DFT results

Task: estimate the RPBE ΔSCF on r2SCAN+rVV10 geometries result for a surface Ru atom (bonded to 9 Ru, and to Mo of the adsorbate; level with the adsorbate-free surface's top heavy atom) beside the adsorbed product of the step MoO2Cl2 → MoO2Cl* + Cl* on bare Ru(0001) (coverage 0.99 per nm²) (remark: its lab check passed, but had no case like this; the product may have lower forms).
Answer: Ru 3d5/2 core-level binding energy relative to E_F (calibrated against one experimental peak) 279.73 eV and ruthenium 3d5/2 core-electron binding energy shift (ΔCEBE) from the same level in the substrate -0.26 eV